First-principles data

GeH(SiH3)2–OH + H3O⁺(aq) (Ge–O acid hydrolysis, SiGe cluster model), 3 additional explicit H₂O, etchant at 1 mol L⁻¹, associative reaction path; ωB97M-V/C-PCM//B3LYP-D4 (remark: this method missed its lab check); ΔG‡ at 25 °C (maximum rise in G from the reactants or any prior minimum): 20.3 kJ/mol; log₁₀(k_TST/s⁻¹) per bond (25 °C, [etchant] = 1 M): 9.2